Crystal, Method, Remark, Density [g/cm³], Young's modulus [GPa], Mean coordination of the cations, Mean bond length [Å], Formation energy [eV/atom]
"B2O3-Al2O3-ZnO glass (33.3 mol% ZnO and 16.7 mol% Al2O3, balance B2O3)", r2SCAN+rVV10, a learned potential made the glass, 2.816, 59.4, 3.64, 1.636, -2.50